Formula & System & Method & Remark & Harmonic wavenumber [cm-1] \\
\hline
α-cristobalite SiO2(101) with 4.9 single silanols per nm² & band of the Si-O stretch of O bonded to Hf and Si (mixed with the Hf-O stretch of O bonded to Hf and Si; one mode per cell) at the reacting site before the step O-HfCl3* + H2 → O-HfHCl2* + HCl (earlier: HfCl4 binds at O-H and loses Cl as HCl), 1.6 nm² cell & HSE06-D3(BJ) & such values missed their lab check in r2SCAN+rVV10 & 1038 \\